Ga2AsSb (No. 156), -1.2% axial strain in the [11-20] direction | DFT-r2SCAN | lattice parameter a 4.167 Å | lattice parameter c 13.75 Å | mass density 5.443 g/cc | average nearest-neighbor distance ⟨dNN⟩ 2.519 Å | minimum first-shell coordination distance d_min of Ga 2.460 Å | maximum distance from Ga to its first-shell neighbors 2.665 Å
Ti4NiCu (No. 123) | DFT-r2SCAN | lattice parameter a 2.959 Å | lattice parameter c 10.16 Å | mass density 5.853 g/cc | average nearest-neighbor distance ⟨dNN⟩ 2.645 Å
zircon-type HfSiO4, (001)-plane biaxial strain: +3% | DFT-r2SCAN | lattice parameter a 6.779 Å | lattice parameter c 5.873 Å | mass density 6.658 g/cc | average nearest-neighbor distance ⟨dNN⟩ 1.725 Å | minimum first-shell coordination distance d_min of Hf 2.194 Å | maximum distance from Hf to its first-shell neighbors 2.237 Å [experiment: unstrained HfSiO4 (hafnon, I41/amd): density 6.97 g/cm³ (calculated from X-ray cell, synthetic); unstrained HfSiO4 (zircon, I41/amd): a = 6.572, c = 5.963 Å]
Ti2CSb (R-3m) | DFT-r2SCAN | lattice parameter a 3.233 Å | lattice parameter c 20.14 Å | mass density 6.273 g/cc | average nearest-neighbor distance ⟨dNN⟩ 2.350 Å
NbMo2Se2Te4 (No. 156) | r2SCAN+rVV10 | lattice parameter a 3.513 Å | lattice parameter c 21.20 Å | mass density 6.986 g/cc | average nearest-neighbor distance ⟨dNN⟩ 2.681 Å | minimum first-shell coordination distance d_min of Se 2.613 Å | maximum distance from Se to its first-shell neighbors 2.614 Å
Ni4GeSi (P4mm) | DFT-r2SCAN | lattice parameter a 3.445 Å | lattice parameter c 5.902 Å | mass density 7.954 g/cc | average nearest-neighbor distance ⟨dNN⟩ 2.259 Å
Sb2S3 (P21/c), -1.6% biaxial strain in the (010) plane | r2SCAN+D3(BJ) | lattice parameter a 4.184 Å | cell parameter along the b axis 9.914 Å | lattice parameter c 12.95 Å | mass density 4.427 g/cc | average nearest-neighbor distance ⟨dNN⟩ 2.462 Å | minimum first-shell coordination distance d_min of Sb 2.432 Å [experiment: unstrained Sb2S3 (stibnite, Pnma): density 4.56 g/cm³]
Zr3S3Se2Te (Cm), -0.75% biaxial strain in the (001) plane | r2SCAN+D3(BJ) | lattice parameter a 19.35 Å | cell parameter along the b axis 3.733 Å | lattice parameter c 6.273 Å | mass density 4.809 g/cc | average nearest-neighbor distance ⟨dNN⟩ 2.610 Å | minimum first-shell coordination distance d_min of Se 2.657 Å
CoAg3C6P6 (No. 162) | DFT-r2SCAN (remark: doubtful: two programs disagree under PBEsol) | lattice parameter a 7.266 Å
SrMg5P4 (P-3m1) | DFT-r2SCAN | lattice parameter a 4.216 Å | lattice parameter c 13.78 Å | mass density 2.606 g/cc | average nearest-neighbor distance ⟨dNN⟩ 2.641 Å
ScAl2CNO (R-3m), -3% uniaxial strain along [11-20] | DFT-r2SCAN | lattice parameter a 3.214 Å | lattice parameter c 44.87 Å | mass density 3.562 g/cc | average nearest-neighbor distance ⟨dNN⟩ 1.958 Å | minimum first-shell coordination distance d_min of O 1.858 Å | maximum distance from O to its first-shell neighbors 1.858 Å
Li3Lu2ScPt3Ge3 (Imm2) | DFT-r2SCAN | lattice parameter a 4.493 Å | cell parameter along the b axis 13.49 Å | lattice parameter c 6.364 Å | mass density 10.50 g/cc | average nearest-neighbor distance ⟨dNN⟩ 2.716 Å